First-principles data

compound, space group, system, functional, remark, result
Sc2YN3, I4/mmm, +1.6% biaxial strain in the (001) plane, LDA, -, density of electronic states g(E) within roughly 0.2 eV on either side of the Fermi level 0.025 states/eV per atom
ThSbS, P4/nmm, -, AM05, doubtful, density of electronic states g(E) within roughly 0.2 eV on either side of the Fermi level 0.436 states/eV per atom
barium iron niobate, P4/mmm, -, LDA, not the ground state, density of electronic states g(E) within roughly 0.2 eV on either side of the Fermi level 0.268 states/eV per atom; spin polarisation near the Fermi level -40.49 %; max. atomic spin moment m_s 3.061 μB
WMoP2I2, P-6m2, -, rev-vdW-DF2, -, density of electronic states g(E) within roughly 0.2 eV on either side of the Fermi level 0.793 states/eV per atom